DFT results

Task: estimate the r²SCAN+rVV10 result for ZrRhCu2 (space group Pmmn).
Answer: ω_p,a 4.77 eV, plasma frequency ω_p along b 3.74 eV, ħω_p,c 3.58 eV and intraband plasma frequency maximised over crystal directions 4.77 eV

Q: What does AMSET (on r²SCAN's bands) give for SrPrCuSe3 (space group Pnma)?
A: The electron mobility in the photodiode is 20.9 cm2/V·s and the μ_h (photodiode) is 9.7 cm2/V·s.

Task: estimate the r²SCANh result for YIn(BO3)2 (space group R-3).
Answer: atomic volume 11.1 Å3/atom

Q: What does r²SCAN+rVV10 give for Y7Ga2Te2 (space group Imm2)?
A: The density ρ is 5.55 g cm⁻³, the ΔE vs. competing phases is 2 meV atom⁻¹, the cohesive energy is 4.68 eV atom⁻¹ and the N(E_F) is 0.46 per eV per atom.